Simulation summary

- CoAsS (space group P2_1/c): r2SCAN ⟨d_NN⟩ (As site, 4-fold coordination) 2.330 Å